| formula | space group | method | min. optical phonon freq. at Γ (imag. as negative) [1/cm] |
|---|---|---|---|
| Zr2AgIn | Pmm2 | PET-MAD-S 1.6 (machine-learned potential) | 55.28 |